Simulation summary

RPBE + harmonic transition-state theory on rescaled r2SCAN geometries and vibrations gives P interstitial migration in tetragonal dititanium nitride in P4₂/mnm (in its stable configuration P displaces N and occupies its site, along [001], where diffusion is fastest, P2 pressure of 1 bar, dilute limit assumed, compound formation neglected) (remark: not checked against measurements; the lowest interstitial has a host atom off its site, which may take a high barrier to reach; in the undisturbed crystal it would dissolve less, bind to vacancies more strongly and perhaps move faster; one saddle of the network is mostly a move of host atoms, with an assumed prefactor; a lower path may have been missed; reaching this path from the most stable site may cost more) a log10 permeability in atoms/(m·s) at 100 °C of 6.9, a log10 permeability in atoms/(m·s) at 400 °C of 11.1 and a log10 permeability in atoms/(m·s) at 800 °C of 13.2. RPBE + harmonic transition-state theory on rescaled r2SCAN geometries and vibrations predicts that I diffusing interstitially in TiAlN₂ in I4₁/amd (I on the N site with that N atom displaced, fastest direction, in the (001) plane, 1 bar I2, dilute limit, no compound formation) (remark: not checked against measurements; the small cell strains the interstitial, raising its energy; the small cell strains the saddle, raising its energy; one saddle of the network is mostly a move of host atoms, with an assumed prefactor; a lower path may have been missed; reaching this path from the most stable site may cost more) has a log10 permeability in atoms/(m·s) at 100 °C of -215.1, a log10 permeability in atoms/(m·s) at 400 °C of -111.9 and a log10 permeability in atoms/(m·s) at 800 °C of -64.0.